Calculated properties

## bond-breaking step N₂O* → NO* + nitrogen adatom on ruthenium (0001) with a preadsorbed CH₃ density of 5.9 nm⁻², 1.02 nm² cell
rev-vdW-DF2 results
d_TS(N–N) of the breaking bond: 1.71 angstrom
imaginary frequency of the transition state (magnitude, rigid slab): 283 cm-1
Q_ads^TS (Bader, net): -1.26 e
ZPE correction to E_a,fwd: -0.02 eV